Simulation summary

Crystal & Space group & Functional & Remark & Highest Γ-point phonon frequency [1/cm] \\
\hline
Sn$_{5}$O$_{6}$ & No. 14 & r2SCAN+rVV10 & without LO-TO splitting & 718 \\